Computed values

Calculations on the (001) surface of MgScNi (space group Cmcm) (3.8 Å film) with HSEsol yield a calculated energy band gap of 0.0 eV.